Computed values

crystal  space group  case  theory  remark  result
Fe5Al6  Immm, #71  ε_biax = -0.5% in the (010) plane  DFT-PBEsol  -  cell volume per atom 13 A^3/atom
ScNiGa  P-62m  on the lattice of ScPdGa  DFT (r2SCAN)  -  calculated band gap 0.0 eV
BeCdHgTe3  Cm, #8  -  DFT-PBEsol  -  calculated minimum direct band gap 0.705 eV
HgZnO2  I41/amd  -  DFT (r2SCAN)  -  ΔH_f -0.8 eV per atom
TaNb2Mo3  P2/m, #10  ε_biax = -0.5% in the (001) plane  DFT-PBEsol  -  N(E) within ~0.2 eV of E_F 0.626 states/eV per atom; energy relative to the unstrained structure 0.838 meV per atom; mean in-plane normal stress in the tension-positive convention -1.370 GPa
C10H10F6IN2P  C2/m, #12  ε_biax = -1.5% in the (100) plane  rVV10  -  energy relative to the unstrained structure 0.240 meV per atom; mean in-plane normal stress in the tension-positive convention -0.222 GPa
Sc3CoAu2  P4/mmm, #123  -  vdW-DF-C09  -  total magnetic moment per atom 0.1 μB/atom
K2MnBr4  I4/mmm, #139  -  MACE-MPA-0 (machine-learned potential)  not the ground state  elastic tensor component C44 6.47 GPa; polycrystalline Poisson's ratio ν (Hill average) 0.307; longitudinal sound speed in the polycrystalline material 2.936 km s⁻¹; isotropic aggregate V_S 1.550 km s⁻¹; Debye temperature from elastic constants 158.8 K
Rh2NiCu2Al5  Cm  -  optB86b-vdW  -  N(E) within ~0.2 eV of E_F 0.404 states/eV per atom
LaTlSeTe  P-6m2, #187  ε_biax = -1.6% in the (0001) plane  vdW-DF-C09  -  energy relative to the unstrained structure 3.233 meV per atom; mean in-plane normal stress in the tension-positive convention -0.987 GPa
Sr3TiFe2O9  P4/mmm, #123  under uniaxial strain of +1.6% in the [110] direction  PET-OMat-S (machine-learned potential)  -  cell volume per atom 12 A^3/atom
BaSrHf2O6  Fm-3m, #225  -  SevenNet-l3i5 (machine-learned potential)  -  Voigt–Reuss–Hill shear modulus 97.89 GPa; Hill-averaged Young's modulus 244.2 GPa; elastic tensor component C11 322.5 GPa; elastic tensor component C12 80.02 GPa; elastic tensor component C44 84.81 GPa; polycrystalline Poisson's ratio ν (Hill average) 0.247
Ag3Ni  P4/mmm, #123  -  EAM (force field)  -  cell volume per atom 16 A^3/atom
K2NaFeBr6  Fm-3m, #225  -  PET-OMat-S (machine-learned potential)  not the ground state  cell volume per atom 32 A^3/atom
CeRu2As2  I4/mmm, #139  ε_biax = +2% in the (001) plane, all other strains zero  DFT (r2SCAN)  -  N(E) within ~0.2 eV of E_F 1.678 states/eV per atom; spin polarisation in the vicinity of the Fermi level 69.48 %; maximum atom-resolved spin moment 0.642 Bohr magnetons
Ba2HfSe4  P21/m, #11  [100]–[010] shear strain: +1.12%  DFT (r2SCAN)  -  calculated minimum direct band gap 2.543 eV
ScAuTe2  R-3m, #166  -  DFT (r2SCAN)  -  cell volume per atom 26 A^3/atom
Ba3IrO6  C2/m, #12  ε_biax = -2.4% in the (010) plane  DFT (r2SCAN)  doubtful: two programs disagree under PBEsol  maximum atom-resolved spin moment 1.648 Bohr magnetons; energy relative to the unstrained structure 10.67 meV per atom
C4Cl3CoO4Ge  R3  -  HSE06+D3(BJ)  -  calculated band gap 4.6 eV
Ca2MgS3  P-3m1, #164  -  BLYP  -  ΔH_f -2.0 eV per atom
Sc2CrNi9  P4/mmm, #123  +1.5% strain along the [001] axis, no transverse cell relaxation  PET-OMat-S (machine-learned potential)  -  energy relative to the unstrained structure 1.849 meV per atom; uniaxial stress (+ tensile, − compressive) 3.242 GPa
Ti4CoNiAl5  Pm, #6  -  HISS  -  N(E) within ~0.4 eV of E_F 0.337 states/eV per atom
Ni4Al5  P-1, #2  -  DFT (r2SCAN)  -  N(E) within ~0.2 eV of E_F 0.310 states/eV per atom
Mo4C3  R-3m, #166  -  vdW-DF-cx  -  cell volume per atom 11 A^3/atom